{"formula": "CrAlF₆", "sg": "P3̄1c", "case": "neutral vacancy on the F sublattice (V_F), 48-atom cell, from the pure elements", "xc": "DFT (PBEsol)", "ΔEf [eV]": 4.97}
{"formula": "CsIrS₂", "sg": "P6₃/mmc", "xc": "r2SCAN meta-GGA", "unit-cell parameter a [angstrom]": 3.761, "c-axis lattice parameter [angstrom]": 14.60}
{"formula": "Zr₂Ni₁₂Si₇", "sg": "P3̄", "case": "Zn at the Si position (Zn_Si) (6-fold site), 1 in 14", "xc": "r²SCAN+rVV10", "substitutional energy [eV]": 0.79}
{"formula": "Mo₂STe₃", "sg": "Pmn2₁", "xc": "r²SCAN+rVV10", "formation energy from the elements [eV atom⁻¹]": -0.46}